crystal; symmetry; system; method; remark; calculated energy gap [eV]; experiment
HfPtS2Se2; -; sheet; r²SCAN; -; 0.89; -
Y3Sc2AlN6; Cm; -; SCAN; -; 0.74; -
SiGe; P6_3mc; -1.5% biaxial strain in the (11-20) plane; LDA; doubtful: so small a gap may close between the k-points; 0.06; Si0.5Ge0.5 (alloy, amorphous): optical gap = 1.45 eV (film, hydrogenated a-Si,Ge:H, about 50 at.% Ge, glow discharge, Tauc plot)
SnPtTe4; P2/m; -1% uniaxial strain along [010]; PBE+D3(BJ); -; 0.00; -
YRuBi; F-43m; -; HSEsol; -; 0.00; -
Mg2Ni; I4/mcm; -; LDA (VWN); -; 0.00; -
lanthanum hafnate pyrochlore; -; -; PBE0@PBE; -; 6.87; La2Hf2O7 (Fd-3m): band gap = 5.6 eV (film, photoconductivity)
Sn3Ge3Se3TeS2; Amm2; -; PBEsol; doubtful: the gap is so narrow that the bands may be crossed or inverted; 0.07; -
Li4TiH4; I4/m; -; PBEsol; -; 0.00; -
TaVO5; P2_1/m; +3.38% shear strain between [010] and [001]; PBE; -; 1.53; -
W3Mo2; Fmmm; -3% biaxial strain in the (001) plane, other dimensions held; WC; -; 0.00; -
PtMoS4; P-6m2; -; r²SCAN; -; 0.00; -
GeSiO4; P6_3; -; PBE; -; 4.58; -
double perovskite Ba2ScNbO6; Fm-3m; -; LAK; -; 3.21; -
TiPtS4; P2/m; on the lattice of ZrPtS4; r²SCAN; -; 0.45; -
CoCu; P6_3/mmc; +1.5% biaxial strain in the (0001) plane; revTPSS; -; 0.00; -
ZrSi2O6; C222; +3.6% biaxial strain in the (001) plane, other dimensions held; r²SCAN; -; 5.32; -
cubic CsPbBr3; Pm-3m; -0.75% biaxial strain in the (001) plane; GW (G₀W₀@PBE); -; 2.05; -
Hf2ZrNiSi4; Pm; +1% uniaxial strain along [010]; MS2; -; 0.00; -
SrAl2PbO6; P4/mmm; -; HSE03; -; 0.00; -
silica (SiO2); P3_121; +1.2% biaxial strain in the (0001) plane; HSE06+D4; -; 7.77; unstrained SiO2 (hexagonal, P3121): band gap = 8.9 eV (direct)
K2AlBZrO6; R3m; -; PBE0@PBE; -; 5.89; -
MgCdSSe; R3m; +1.2% uniaxial strain along [0001]; HSE06@PBE; -; 2.58; -
In2CTe; R3m; -; TASK; -; 0.00; -